Within transition-state theory on PBEsol with r2SCAN+rVV10's prefactor, a single Cu adatom on Cu(111) with Au in a quarter of its top layer (remark: not checked against measurements; the added element's arrangement is assumed) is found to have a rate per path of hopping in the easiest direction (25 °C) of 4.8e+07 s⁻¹, a rate per path of hopping in the easiest direction (100 °C) of 4e+08 s⁻¹, a rate per path of hopping in the easiest direction (250 °C) of 4.5e+09 s⁻¹ and a rate per path of hopping in the easiest direction (400 °C) of 1.7e+10 s⁻¹.
a single Ru adatom on two layers of pseudomorphic Pt on Ru(0001) was studied in transition-state theory on r2SCAN+rVV10 (remark: not checked against measurements; the adatom is metastable, as it's lower once it enters or rearranges the surface; the added element's arrangement is assumed; only a scale, as the barrier is under 3 kT), where its rate per path of hopping in the easiest direction (400 °C) equals 1.3e+11 s⁻¹.